First-principles data

BeSiP2 (P-4m2), temperature: 300 by r²SCAN → c-axis κ_lat at 300 K from first-principles Boltzmann transport (r²SCAN) 115.50 W/m·K
Al2SeO6 (P42/mnm), temperature: 300 by r²SCAN → c-axis κ_lat at 300 K from first-principles Boltzmann transport (r²SCAN) 42.50 W/m·K
Cs2Pb2O3 (cesium lead oxide) (I2_13), temperature: 300 by r²SCAN → c-axis κ_lat at 300 K from first-principles Boltzmann transport (r²SCAN) 0.79 W/m·K
CaSiTeO6 (P312), temperature: 300 by r²SCAN → c-axis κ_lat at 300 K from first-principles Boltzmann transport (r²SCAN) 6.02 W/m·K